First-principles data

compound  space group  measured  functional  remark  result
hexagonal GaP  -  GaP (F-43m): shear modulus = 56.5 GPa, Young's modulus = 140 GPa  r²SCAN  -  shear modulus 57 GPa; Young's modulus 141 GPa
(0 1 0)-oriented Hf3CN2 surface  Immm  -  RPBE  on (010), N next to Hf, H to C  energy of NH3's fragments side by side in RPBE -0.19 eV